LAK with a full core hole on r2SCAN geometries gives an O atom (of a hydroxyl; neighbours Zn at 1.99 Å (which has 4 O), In at 2.18 Å (6 O), Zn at 2.31 Å (5 O); H at 0.978 Å; 0.98 Å from the defect) at interstitial H (charge +1; as a hydroxyl; nearest metals Zn at 2.3 Å, In at 2.5 Å, Zn at 2.6 Å, Ga at 2.6 Å and Zn at 2.8 Å) in amorphous-phase InGaZnO4 (1 eV broadening, energy scale calibrated to ZnO's measured peak) (remark: such values missed their lab check; a learned potential made the glass) an O K-edge absorption onset at a cross section of 0.25 Mb of 533.31 eV, a normalized first moment of the O K-edge XAS spectrum over 528–548 eV of 539.51 eV, an energy of the 1st of 3 peaks in the oxygen K-edge X-ray absorption spectrum of 535.8 eV, an O K-edge absorption peak energy (2nd of 3 peaks) of 538.2 eV and an O K-edge XAS peak energy E_peak (3rd of 3) of 546.4 eV.